Simulation summary

Q: What does HSE06 give for Al$_3$Ru$_4$W (space group I4/mmm, #139) (under uniaxial strain of -0.75% in the [100] direction)?
A: The lowest optical phonon at the zone centre (negative if imaginary) is 145.0 cm⁻¹.

Q: What does PBEsol give for TiPbTeO$_6$ (space group P312, #149)?
A: The lowest optical phonon at the zone centre (negative if imaginary) is 59.19 cm⁻¹, the mean electronic relative permittivity is 5.251 and the long-wavelength refractive index (mean over directions) is 2.291.